First-principles data

compound  system  theory  remark  electric quadrupole coupling constant C_Q of the O-17 nucleus [MHz]  asymmetry parameter η of the electric field gradient tensor
am-InGaZnO4  O atom (bonded to 3 In and 1 Ga; 2.62 Å from the defect) at interstitial H (charge -1; as H on metal; nearest metals Zn at 1.6 Å, Zn at 1.8 Å, In at 2.7 Å, In at 2.7 Å and Zn at 3.2 Å)  r²SCAN  such values missed their lab check; a learned potential made the glass; usually not the lowest form at this charge; includes a lasting rearrangement of the glass  -2.89  0.12